Q: What does PET-OMAD-S (machine-learned potential) give for GeSi3O8 (space group P3) (-1.5% biaxial strain in the (0001) plane)?
A: The ΔE vs. the undeformed cell is 1.417 meV atom⁻¹ and the mean biaxial stress (tension positive) is -0.958 GPa.